intermetallic TaZrMo4 [F-43m, #216], on the lattice of HfZrMo4 | DFT-HSE06 | calculated band-gap energy 0.0 eV
ferruccite (NaBF4), at 3 GPa | PBE0 | calculated Eg^dir 11.81 eV
intermetallic Ta4W [R-3m, #166], -1.5% uniaxial strain along [11-20] | DFT-HSE06 | calculated band-gap energy 0.0 eV
intermetallic VAl2 [P6/mmm, #191] | DFT-r2SCAN | ρ_calc 4.010 g/cm³ | nearest-neighbor distance averaged over all atoms 2.558 Å | lattice parameter a 4.348 Å | lattice constant c 2.653 Å | average nearest-neighbor distance at the 14-coordinate V site 2.813 Å
ordered CdS0.5Se0.25Te0.25 [R3m, #160], +0.75% uniaxial strain along [1-100] | DFT-r2SCAN | lowest zone-center optical phonon frequency (negative if imaginary) 24.29 cm⁻¹
normal spinel SnZn2O4, on the lattice of Zn2PbO4 | r2SCAN+rVV10 | calculated Eg^dir 0.938 eV
Y3Sc2GaN6 (yttrium scandium gallium nitride) [P3m1, #156] | DFT-PBEsol | Hill-averaged shear modulus GH 98.19 GPa | VRH-averaged elastic modulus E 250.7 GPa | elastic stiffness constant C11 333.6 GPa | elastic stiffness constant C12 129.9 GPa | elastic stiffness constant C13 96.59 GPa
Ta4Ni3 [P6/mmm] | DFT-PBEsol | θD^el 395.9 K
TiPt4Al [Cmmm], +3% biaxial strain in the (001) plane | DFT-r2SCAN | lowest zone-center optical phonon frequency (negative if imaginary) 46.24 cm⁻¹
intermetallic PtIr2CuAl4 [P4mm, #99] | DFT-r2SCAN | phonon-induced electrical resistivity parallel to the basal plane at 300 K 16.06 micro-ohm cm | phonon-limited resistivity along the c axis at 300 K 20.85 micro-ohm cm | λep 0.366 | electronic mean free path at T = 300 K 18.97 nm
intermetallic ZrPd2Au [I4/mmm, #139], at 20 GPa | DFT (LDA) | density of electronic states g(E) within roughly 0.2 eV on either side of the Fermi level 0.291 states/eV per atom | average vF 6.357 10⁵ m/s
ordered In0.4Al0.6P0.8As0.2 [R3m, #160] | DFT-r2SCAN | calculated band-gap energy 1.0 eV
AlNb3C2N2 [P3m1, #156] | DFT-PBEsol (remark: without LO-TO splitting) | highest optical phonon frequency at Γ 687 cm⁻¹
Mn3Si [Fm-3m], -2.4% uniaxial strain along [001] | DFT-r2SCAN | net magnetization 0.7 Bohr magnetons per atom
RbLaO2 [R-3m] | WC | calculated band-gap energy 3.4 eV
TaMo7 [Cmmm] | DFT-PBEsol | compression modulus 272 GPa
WRb2OCl5 [I4mm, #107] | DFT-PBEsol (remark: without LO-TO splitting) | highest optical phonon frequency at Γ 949 cm⁻¹
YZrBi [P4/nmm] | SevenNet-0 (machine-learned potential) | atomic volume 27 Å³/atom
Ba3OS2 [P-3m1, #164] | MACE-MPA-0 (machine-learned potential) (remark: without LO-TO splitting) | highest optical phonon frequency at Γ 295 cm⁻¹
AlGa2P2As [I-4m2, #119] | PET-OMat-S (machine-learned potential) | Hill-averaged shear modulus GH 44.73 GPa | VRH-averaged elastic modulus E 111.2 GPa | elastic stiffness constant C11 139.4 GPa | elastic stiffness constant C12 26.18 GPa | elastic stiffness constant C13 51.33 GPa | elastic stiffness constant C33 112.2 GPa
ordered In0.5Al0.5P [P-4m2, #115] | PET-OMAD-S (machine-learned potential) (remark: without LO-TO splitting) | highest optical phonon frequency at Γ 422 cm⁻¹
Sn6Si5Ge [Cm, #8] | MACE-MPA-0 (machine-learned potential) | compression modulus 60 GPa
KCdP [P4/nmm] | mBJ | electron band mass 0.32 m0
NbMoCN [P21/m, #11], on the lattice of TiNbCN | HISS | density of electronic states g(E) within roughly 0.2 eV on either side of the Fermi level 0.273 states/eV per atom
Co2NbSi2 (cobalt niobium silicide) [I4/mmm, #139] | DFT-r2SCAN | bulk resistivity at room temperature 14 micro-ohm cm
In2AlNAs2 [I-4m2] | DFT-r2SCAN | atomic volume 22 Å³/atom
intermetallic Ni2CuAl [I4/mmm, #139] | DFT-HSE06 | θD^el 472.2 K
Sc2Te2Se [Cc], +3% shear strain between [010] and [001] | DFT-HSE06 | lowest zone-center optical phonon frequency (negative if imaginary) 59.75 cm⁻¹
AlPS3Se [P1, #1], +1.6% biaxial strain in the (001) plane, other dimensions held | DFT-r2SCAN | static dielectric constant 7
KHgBiF6 (potassium mercury bismuth fluoride) [P-6, #174] | DD-RSH-CAM | calculated band-gap energy 7.0 eV
intermetallic HfRh [P21/m, #11] | MS0 | density of electronic states g(E) within roughly 0.4 eV on either side of the Fermi level 0.569 states/eV per atom
Cs4Au2BiSb [Amm2] | DFT-HSE06 | compression modulus 13 GPa